DFT results

elementary step CH3C(CH)OH* + * → CH3C(C)OH* + H* on Rh(211) | r2SCAN+rVV10//rev-vdW-DF2 (remark: not checked against measurements; the slab's lower magnetic state isn't used) | ΔE_rxn (species adsorbed separately): -0.44 eV
InTi2N MAX phase, crystal structure from r2SCAN | r2SCAN | Fermi velocity averaged over the Fermi surface: 3.90 ×10⁵ m/s
amorphous oxide of Ga and Zn in the atomic ratio 1:1, Ga atom (bonded to 5 O; 3.48 Å from the defect) at an O vacancy (charge 0; the missing O was bonded to 3 Ga; nearest metals Ga at 1.5 Å, Ga at 1.7 Å, Ga at 2.7 Å, Zn at 3.1 Å and Zn at 3.2 Å) | HSE06 on r2SCAN geometries (remark: such values missed their lab check; a learned potential made the glass) | ⁷¹Ga quadrupolar coupling constant C_Q: 17.1 MHz
SiO2 (amorphous), one H2O molecule, guest stationary in the most stable position of one cell, its centre 2.82 Å from the nearest atom of the empty glass, nearest guest–host pair H–O at 2.39 Å | r2SCAN+rVV10 (remark: a learned potential made the glass) | 7th highest guest harmonic frequency in the frozen-host approximation: 130 cm⁻¹ | 8th highest guest harmonic frequency in the frozen-host approximation: 120 cm⁻¹ | 9th highest guest harmonic frequency in the frozen-host approximation: 80 cm⁻¹
the aqueous conversion of [Cu(C3H6NO3)(H2O)4]⁺ (octahedral, doublet, ligand bound by 1 amine N and 1 carboxyl O, protonated at alcohol O) to [Cu(C3H6NO3)(H2O)3]⁺ (square pyramidal, doublet, ligand bound by 1 amine N and 1 carboxyl O, protonated at alcohol O), balanced by liquid water; ligand, in any protonation state: L-serinate | PBE0-D3(BJ)/SMD//B3LYP-D4 with no outer waters (remark: not checked against measurements) | standard Gibbs energy change (ΔG°, 25 °C): -2.6 kJ mol⁻¹
CH2C(O)O + O → CHC(O)O + OH reaction with all species adsorbed on Ir(211) | optB88-vdW//rev-vdW-DF2 (remark: the same calculation in rev-vdW-DF2 missed its lab check) | activation barrier from reactants adsorbed at infinite separation: 1.81 eV
single H trapped at an O vacancy in amorphous In–Ga–O with an In:Ga cation ratio of 2:1, q = -1, H–Ga = 1.73 Å, H–In = 1.82 Å, nearest O at 2.34 Å from H | r2SCAN (remark: a learned potential made the glass; this method's wavenumbers just missed their lab check) | maximum harmonic vibrational wavenumber of H: 1833 cm⁻¹ | Bader charge on H: -0.46 e
polar orthorhombic (Pca21) Hf0.5Zr0.5O2 with La on 3.12% of the cation sites, Al on 3.12% of the cation sites and compensating vacancies on 1.56% of the O sites, stress-free, one quasi-random Hf15Zr15LaAlO63 cell, uniform polarization reversal through the tetragonal structure | r2SCAN+rVV10 (remark: this method missed its lab check; the tetragonal structure is distorted; real films switch at far lower fields) | intrinsic coercive field from the maximum slope of the switching path, forward: 18.6 MV/cm | backward-switching intrinsic Ec, from the steepest gradient of the energy–polarization path: 9.1 MV/cm
SnZr2C MAX phase, crystal structure from r2SCAN | r2SCAN with spin–orbit coupling + Boltzmann transport with a constant mean free path (remark: not checked against measurements) | relative resistivity change in a transverse magnetic field (orbital effect, averaged over three axes, B times mean free path of 100 T nm): 1.9 % | relative resistivity change in a transverse magnetic field (orbital effect, averaged over three axes, B times mean free path of 1000 T nm): 46 % | orbital magnetoresistance with field parallel to current (average of three axes, B times mean free path = 100 T nm): 0.29 % | orbital magnetoresistance with field parallel to current (average of three axes, B times mean free path = 1000 T nm): 6.2 %
tetragonal (P42/nmc) Hf0.5Zr0.5O2 with Ti on 12.5% of the cation sites, stress-free, one quasi-random Hf14Zr14Ti4O64 cell | PBEsol (remark: not checked against measurements; the tetragonal cell is distorted, and is tetragonal only on average) | ε∞ (mean): 5.52
unsupported (11-20) nanosheet of 5 cation layers taken from the wurtzite polymorph of ZnO (P6_3mc), unpassivated | r2SCAN+rVV10 (remark: not checked against measurements) | bulk-normalized polar displacement at the slab center (component along the bulk polarization): 104 % | magnitude of the cation off-centring relative to the anions, parallel to the surface, at the centre of the film: 0.649 Å | absolute value of the out-of-plane polar displacement u_OOP (cations relative to anions, slab centre): 0.000 Å
AlClI2* on Al/Rh-terminated RhAl(110) | detailed balance with unit sticking on optB88-vdW//rev-vdW-DF2 (remark: the same calculation in rev-vdW-DF2 missed its lab check on binding energies; a pose with a barely broken bond is lower; some starts fell apart, so it may be short-lived) | desorption rate constant at 200 °C, log10(k/s⁻¹): -9.0 | desorption rate constant at 300 °C, log10(k/s⁻¹): -4.5 | desorption rate constant at 400 °C, log10(k/s⁻¹): -1.4
CBr2 + Cl⁻ channel of DEA to gaseous CClBr2 | r2SCAN-D4//ωB97X-D3(BJ) (remark: not checked against measurements) | Eth (thermochemical, 0 K): -0.46 eV
reaction Mo((CH3)3CN)2(N(CH3)2)2* → Mo((CH3)3CN)2(N(CH3)2)* + N(CH3)2* on Mo/N-terminated β-Mo2N(001) | rev-vdW-DF2 (remark: this method missed its lab check; the program warned about an electronic state) | Ea from the adsorbed reactant: 0.80 eV | Ea,app (from the gas-phase reactant): -4.65 eV
Σ17 (223)[1-10] symmetric tilt grain boundary in bcc Ta | r2SCAN + Landauer transport (remark: this method missed its lab check; may depend on the cell's size; may not be converged) | areal resistance: 0.601 fΩ m² | ⟨R⟩, average electron reflection probability: 50.8 % | specific Landauer conductance (per unit area): 0.8461 ×10¹⁵ S/m²
a-In–Ga–Zn–O with cation ratio In:Ga:Zn = 1:2:1, O atom (bonded to 2 In, 1 Ga and 1 Zn; 3.61 Å from the defect) at interstitial H (charge -1; as a hydroxyl; nearest metals Ga at 2.4 Å, In at 2.5 Å, Ga at 2.8 Å, Ga at 2.9 Å and In at 3.0 Å) | LAK on r2SCAN geometries (remark: such values missed their lab check; a learned potential made the glass; it may ionize in a larger cell; metals trap two of the electrons, and in HSE06 such forms are almost never as stable as charge +1; includes a lasting rearrangement of the glass) | ¹⁷O QCC (C_Q): -3.01 MHz
reaction Ru(CH2CHCH2)2(cod)* + O* → Ru(CH2CHCH2)2* + cyclo[CH(O)CH2CH2CHCHCH2CH2CH]* on Ru(0001), cod: 1,5-cyclooctadiene | harmonic transition-state theory on r2SCAN+rVV10//rev-vdW-DF2 (remark: the same calculation in rev-vdW-DF2 missed its lab check on barriers; only an estimate, as no saddle converged) | 200 °C forward rate constant per site at unit coverages, log10(k/s⁻¹): -6.3 | 300 °C forward rate constant per site at unit coverages, log10(k/s⁻¹): -2.5 | 400 °C forward rate constant per site at unit coverages, log10(k/s⁻¹): 0.2 | log10 of the backward rate constant in site⁻¹ s⁻¹ at 300 °C and unit coverages: -20.8
OH adsorbed on Mo(110), with half a layer of O in threefold hollows (2×1), coverage 0.89 per nm², intact | rev-vdW-DF2 (remark: not checked against measurements) | ΔE_ads (negative means binding): -4.28 eV
amorphous Al2O3 with 7.2 F/nm², reaction Al(acac)3* → Al vacancy + Al(acac)3(g) at a top Al atom (originally bonded to 2 O and 2 F), surface unit cell of 1.11 nm² | HSE06-D3(BJ)//r2SCAN+rVV10 (remark: not checked against measurements; a state may be metastable; crowded by its periodic images; one patch of a glass that a learned potential made; the surface is metastable, as it has a lower form) | desorption energy (E_des) of the etch product: 2.45 eV
gas-phase reaction SbI3 + HF → SbFI2 + HI | transition-state theory on r2SCAN-D4//PBE0-D3(BJ) (remark: not checked against measurements; the barrier from the reactants' complex may be much higher) | common logarithm of the pseudo-unimolecular rate constant in s⁻¹ at 200 °C with the co-reactant at 100 Pa: -2.3 | common logarithm of the pseudo-unimolecular rate constant in s⁻¹ at 300 °C with the co-reactant at 100 Pa: -1.3 | common logarithm of the pseudo-unimolecular rate constant in s⁻¹ at 400 °C with the co-reactant at 100 Pa: -0.6
gas-phase reaction NbCl5(AsH3) → NbCl5 + AsH3 | ωB97M(2)//PBE0-D3(BJ) (remark: not checked against measurements) | enthalpy of bond dissociation at 298 K: 47.5 kJ mol⁻¹
Si in #227, interstitial Pd atom at an intrinsic stacking fault (ISF) on (111), charge state 0 | r2SCAN (VASP) (remark: not checked against measurements) | segregation energy at the lowest-energy site in the fault (negative = bound): -0.140 eV
monoclinic HfO2, Re incorporated on the Hf sublattice, global-minimum configuration found for each charge state | r2SCAN (remark: not checked against measurements) | charge-state transition level (0/1-) referenced to the VBM: 3.93 eV | pressure coefficient of the (0/-1) transition level relative to the valence band maximum: 15 meV/GPa | pressure coefficient of the (0/-1) transition level relative to the conduction band, as depth below the CBM: -10 meV/GPa
gaseous TiF4(CO), name: carbonyltetrafluorotitanium | ωB97X-D3(BJ) | zero-point energy: 0.445 eV | harmonic wavenumber of the lowest-frequency vibration: 60 cm⁻¹ | max. harmonic vib. freq.: 2285 cm⁻¹